First-principles data

formula & space group & theory & formation energy from the elements [eV atom⁻¹] \\
\hline
Ag2Au3Ni3 & Fmm2 & PBEsol & 0.17 \\